Simulation summary

When the Σ75 (7-51)[11-2] symmetric tilt grain boundary in fcc Ir is calculated with PBEsol with spin–orbit coupling + Landauer transport (remark: the same calculation in r2SCAN missed its lab check), the area-normalized resistance is 0.497 fΩ m², the mean probability of electron backscattering at the interface is 49.0 % and the area-normalised Landauer conductance, G/A is 0.9869 ×10¹⁵ S/m². We ran PBEsol + Landauer transport on the Σ75 (3 -4 0)/(2 -11 10) asymmetric GB (52.2°) of CsCl-type NiAl with Ni occupying Al sites (antisite coverage 3.25 atoms/nm², most stable arrangement identified) (remark: the same calculation in r2SCAN missed its lab check on pure metals' clean boundaries; may depend on the cell's size; may not be converged) and found that its area-normalized resistance is 0.714 fΩ m², its average probability that an electron coming from the (3 -4 0) grain is reflected is 42.3 %, its average probability that an electron coming from the (2 -11 10) grain is reflected is 42.7 % and its area-normalised Landauer conductance, G/A is 0.5947 ×10¹⁵ S/m². We ran LAK + Landauer transport on the boundary joining hcp Ti and hcp Ru along their (0001) planes (stacking from bottom to top, 13:16 coincidence cell, strain ≤ 1.1%, close-packed rows rotated by 14° from one crystal to the next) (remark: the same calculation in r2SCAN missed its lab check; an idealized interface; may not be converged) and found that its area-normalized resistance is 1.93 fΩ m², its mean reflection coefficient for electrons arriving from the bottom Ti layer is 48.1 %, its 1 − T̄ for electrons incident from the upper Ru (T̄ = mean transmission probability) is 80.6 % and its area-normalised Landauer conductance, G/A is 0.3326 ×10¹⁵ S/m². When the fluorite-type CoSi2(111)/S (8.2 nm⁻²)/CoSi2(111) junction with both leads Si-terminated (stack order bottom → top, close-packed atomic rows parallel, both electrodes aligned) is calculated with LAK + Landauer transport (remark: the same calculation in r2SCAN missed its lab check on sharp joins of pure metals; an idealized interface), the area-normalized resistance is 6.20 fΩ m², the mean probability of electron backscattering at the interface is 83.6 % and the area-normalised Landauer conductance, G/A is 0.1348 ×10¹⁵ S/m². When the symmetric tilt grain boundary in hcp Ti with tilt axis [1-100] and grain boundary plane (11-25) is calculated with LDA + Landauer transport (remark: the same calculation in r2SCAN missed its lab check; a lower structure may exist; may depend on the cell's size; its magnetic state is unsure), the area-normalized resistance is 3.45 fΩ m², the mean probability of electron backscattering at the interface is 70.6 % and the area-normalised Landauer conductance, G/A is 0.2045 ×10¹⁵ S/m². We ran LAK + Landauer transport on the N-terminated rock-salt TiN(111) / Al-terminated θ-CuAl2(110) junction (stacking from bottom to top, 19:7 coincidence cell, strain ≤ 1.4%, close-packed rows rotated by 10° from one crystal to the next) (remark: the same calculation in r2SCAN missed its lab check on sharp joins of pure metals; an idealized interface; may not be converged; a layer is distorted or partly rebuilt; a lower structure may exist) and found that its area-normalized resistance is 3.96 fΩ m², its average reflection probability for electrons incident from the lower TiN is 84.5 %, its mean electron reflection probability, upper CuAl2 side is 77.1 % and its area-normalised Landauer conductance, G/A is 0.2040 ×10¹⁵ S/m². When the Σ27 (115)[1-10] symmetric tilt grain boundary in rock-salt TaC is calculated with LAK + Landauer transport (remark: the same calculation in r2SCAN missed its lab check on pure metals' clean boundaries), the area-normalized resistance is 1.96 fΩ m², the mean probability of electron backscattering at the interface is 66.7 % and the area-normalised Landauer conductance, G/A is 0.3393 ×10¹⁵ S/m². We ran PBEsol with spin–orbit coupling + Landauer transport on the Σ51 (551)[1-10] symmetric tilt grain boundary in fcc Au (remark: the same calculation in r2SCAN missed its lab check; a lower structure may exist) and found that its area-normalized resistance is 0.174 fΩ m², its mean probability of electron backscattering at the interface is 13.4 % and its area-normalised Landauer conductance, G/A is 0.7728 ×10¹⁵ S/m². When the CsCl-type RuAl(110) / 4 atomic planes of Mo2N (fcc metal with ordered N in half of its octahedral holes)(001) / CsCl-type RuAl(110) junction (stack listed bottom to top, 7:5:7 surface unit cells, maximum strain 1.2%, twist between close-packed rows of successive crystals 9° then 9°) is calculated with PBEsol + Landauer transport (remark: the same calculation in r2SCAN missed its lab check on sharp joins of pure metals; an idealized interface), the area-normalized resistance is 3.43 fΩ m², the mean probability of electron backscattering at the interface is 82.4 % and the area-normalised Landauer conductance, G/A is 0.2404 ×10¹⁵ S/m². When the Σ5 (310)[001] symmetric tilt grain boundary in bcc Ta is calculated with PBEsol with spin–orbit coupling + Landauer transport (remark: the same calculation in r2SCAN missed its lab check), the area-normalized resistance is 1.23 fΩ m², the mean probability of electron backscattering at the interface is 68.8 % and the area-normalised Landauer conductance, G/A is 0.5598 ×10¹⁵ S/m². We ran r2SCAN + Landauer transport on the asymmetric Σ3 [1-10] tilt grain boundary with (11 11 -1)/(115) boundary planes in fcc Rh (remark: this method missed its lab check; may include another fault beside the boundary) and found that its area-normalized resistance is 0.249 fΩ m², its average probability that an electron coming from the (11 11 -1) grain is reflected is 36.1 %, its average probability that an electron coming from the (115) grain is reflected is 37.6 % and its area-normalised Landauer conductance, G/A is 1.480 ×10¹⁵ S/m². We ran r2SCAN + Landauer transport on the Σ19 (331)[1-10] symmetric tilt grain boundary in CsCl-type IrAl (remark: this method missed its lab check on pure metals' clean boundaries; may not be converged) and found that its area-normalized resistance is 8.20 fΩ m², its mean probability of electron backscattering at the interface is 71.8 % and its area-normalised Landauer conductance, G/A is 0.08747 ×10¹⁵ S/m².